DFT (r2SCAN) gives the (100) surface of Ni2MnGa (I4/mmm) (5.6 Å film) a work function Φ of 4.4 eV.